First-principles data

Task: estimate the r2SCAN+rVV10 result for Ca2AcSnN (space group P4/mmm).
Answer: reflectivity at 450 nm 38 %, reflectivity at 550 nm 36 %, reflectivity at 633 nm 35 % and reflectivity at 650 nm 35 %

Q: What does DFT-r2SCAN give for CaMgTl₂ (space group Fm-3m)?
A: The average Bader volume of Ca is 14.8 Å³, the average Bader volume of Mg is 9.8 Å³ and the average Bader volume of Tl is 39.6 Å³.

Task: estimate the r2SCAN+rVV10 result for P2Se (space group C2/m).
Answer: me* along b 0.41 m_0, me* at 19° from the ab-plane normal 0.66 m_0 and electron effective mass me* at 19° from a 3.8 m_0

Q: What does DFT-r2SCAN give for Cu2AlSe2S (space group Cc)?
A: The intraband plasma frequency is 2.48 eV, the root-mean-square Fermi velocity is 3.03 ×10⁵ m/s, the λ × ρ0 is 25.7 ×10⁻¹⁶ Ω m², the plasma frequency along the direction where it is lowest is 2.20 eV, the Drude plasma energy (maximum over directions) is 2.93 eV and the ρλ product along the best axis is 18.3 ×10⁻¹⁶ Ω m².

Q: What does DFT-r2SCAN give for Ba₄SrPa₃O₁₂ (space group Im-3m)?
A: The magnetization is 0.011 T and the spin polarization ratio at the Fermi level is 33 %.

Task: estimate the r2SCAN shifted to the HSE06 gap + spin-orbit coupling result for Cs₂ZrBi₂ (space group Ibam).
Answer: calculated E_onset − Eg 0.08 eV, direct absorption onset at α = 10 μm⁻¹ 0.88 eV, direct-transition absorption coefficient α(589 nm) 15 per μm and limiting efficiency of a 0.5-micrometre-thick solar cell based on the direct absorption spectrum 16.2 %

Task: estimate the r2SCAN+rVV10 shifted to the HSE06 gap result for Sr2ZnSbP (space group P21/m).
Answer: calculated E_onset − Eg 0.77 eV, direct absorption onset at α = 10 μm⁻¹ 2.09 eV, direct-transition absorption coefficient α(589 nm) 11 per μm and limiting efficiency of a 0.5-micrometre-thick solar cell based on the direct absorption spectrum 14.3 %

Task: estimate the DFT-HSE06 result for sodium strontium orthoborate (space group P2₁/c).
Answer: calculated VBM–CBM gap 5.68 eV